DFT results

Crystal & Space group & observed & Functional & Remark & E$_{f}$ [eV per atom] \\
\hline
ordered Ti$_{4}$Mo$_{0.5}$W$_{0.5}$Ni$_{3}$ & I4/mmm & - & r²SCAN & - & -0.27 \\
orthorhombic Au$_{5}$Ir & Cmmm & - & GGA-PBEsol & - & 0.23 \\
orthorhombic PbSi$_{4}$C$_{3}$Ge$_{2}$ & Imm2 & - & PET-OMAD-S (machine-learned potential) & doubtful: it includes the strain energy of another functional's geometry & 0.26 \\
monoclinic Ta$_{2}$SrAs$_{2}$O$_{11}$ & Cm & - & rSCAN & doubtful: it includes the strain energy of another functional's geometry & -2.47 \\
rhombohedral BiIrPb$_{2}$O$_{6}$ & R$\bar{3}$ & - & r²SCAN & - & -1.06 \\
chalcopyrite SnCdAs$_{2}$ & - & formation enthalpy -60.7 kJ/mol & AM05 & - & -0.10 \\
tetragonal ZnPt$_{6}$Re & P4/mmm & - & LDA & doubtful: it includes the strain energy of another functional's geometry & -0.19 \\
trigonal NiCo$_{8}$MoTa$_{2}$ & P3m1 & - & GGA-PBEsol & - & -0.12 \\
trigonal AlGa$_{7}$N$_{4}$P$_{4}$ & P3m1 & - & LDA & doubtful: it includes the strain energy of another functional's geometry & -0.32 \\
tetragonal Sn$_{2}$Rh$_{2}$U & I4/mmm & - & GGA-PBEsol & not the ground state & -0.14 \\
orthorhombic Ag$_{3}$Co$_{5}$ & Pmm2 & - & OFR2 & doubtful: it includes the strain energy of another functional's geometry & 0.40 \\
tetragonal PtLaGe$_{2}$Si & I4mm & - & r2SCAN+SOC & - & -0.81 \\
tetragonal GaCuBr$_{4}$ & I$\bar{4}$ & - & LAK & doubtful: it includes the strain energy of another functional's geometry & -1.00 \\
MgHg5Se6 & R32 & - & r²SCAN & - & -0.35 \\
monoclinic InSbS$_{2}$ & C2/m & - & HSE06 & - & -0.42 \\
hexagonal Al$_{3}$PdRh$_{2}$Hf$_{3}$ & P$\bar{6}$2m & - & MS-B86bl & - & -0.87 \\
Ag2HfSe3 & Cmc21 & - & MACE-MPA-0 (machine-learned potential) & - & -0.59 \\
orthorhombic AlGaAs$_{2}$ & Pmc2$_{1}$ & - & WC & doubtful: it includes the strain energy of another functional's geometry & -0.38 \\
MnCoFe6Pt2Ni6 & Cm & - & GGA-PBEsol & - & -0.01 \\
orthorhombic Al$_{4}$Ni$_{2}$IrRh & Pmm2 & - & r²SCAN & - & -0.89 \\
tetragonal Mn$_{5}$Ta$_{4}$Ti & P4/mmm & - & LDA & doubtful: it includes the strain energy of another functional's geometry & -0.26 \\
orthorhombic Zr$_{3}$HfBe$_{8}$ & Fmmm & - & r2SCAN+SOC & - & -0.19 \\
tetragonal InLi$_{2}$BS$_{4}$ & I$\bar{4}$ & - & r²SCAN & - & -1.02 \\
orthorhombic GaCo$_{3}$Ni$_{2}$ & Cmmm & - & GGA-PBEsol & - & -0.08 \\